- Hf2TeSe [Pc, no. 7]: r²SCAN alloy formation enthalpy from the I41md parent compounds HfSe and HfTe 63.81 meV per atom
- Hf4TeSe3 [C2, no. 5]: r²SCAN alloy formation enthalpy from the I41md parent compounds HfSe and HfTe 43.40 meV per atom